Computed values

formula, case, method, remark, segregation energy from the film's middle (negative if favorable) [eV per Dy]
vacuum-separated HfO2 (001) slab containing 6 cation layers and constructed from the monoclinic structure (space group P21/c), "2x1 cell, bare film, Dy-doped at 2 Hf sites with 1 O vacancy, cell area 53 Å², dopants in the 2nd cation layer", r2SCAN on r2SCAN+rVV10 geometries, the same calculation in r2SCAN+rVV10 missed its lab check; includes a lasting rearrangement of the host, -0.314